Simulation summary

r²SCAN+rVV10 on rescaled r²SCAN geometries run on Al3Sc [Pm-3m], I trapped at a vacancy of Al, I next to 4 Sc and 8 Al (remark: not checked against measurements; the small cell strains the interstitial, raising its energy) finished: binding energy Eb between the vacancy and the I interstitial (zero-point vibrations omitted, positive if binding is favourable) = 4.10 eV, Eb(I–vacancy) for interstitial I (positive = bound, incl. r²SCAN ZPE) = 4.10 eV
PBEsol on rescaled r²SCAN geometries run on iridium (Ir) [No. 225], one iodine atom captured by a single vacancy, I in 12-fold Ir coordination (remark: not checked against measurements; the small cell strains the interstitial, raising its energy) finished: binding energy Eb between the vacancy and the I interstitial (zero-point vibrations omitted, positive if binding is favourable) = 10.29 eV, Eb(I–vacancy) for interstitial I (positive = bound, incl. r²SCAN ZPE) = 10.32 eV